Calculations on Y on Hf's site in monoclinic HfO2 [P21/c] (charge -1, atom: Hf with 7 O at 2.03 to 2.25 Å, 3.3 Å from the defect) with r2SCAN meta-GGA yield a ground-state Bader charge of Hf of 2.64 e and a Hf Bader charge variation ΔQ with respect to the perfect lattice of -0.01 e.